Simulation summary

With transition-state theory on PBEsol with r2SCAN+rVV10's prefactor, we obtain for a single Au adatom at a B step (with a triangular microfacet) of Cu(111) (remark: the same calculation in r2SCAN+rVV10 missed its lab check on barriers) an edge-diffusion jump rate per path along the base of the step at 25 °C of 37000 s⁻¹, an edge-diffusion jump rate per path along the base of the step at 100 °C of 1.3e+06 s⁻¹, an edge-diffusion jump rate per path along the base of the step at 250 °C of 6.9e+07 s⁻¹ and an edge-diffusion jump rate per path along the base of the step at 400 °C of 6.4e+08 s⁻¹.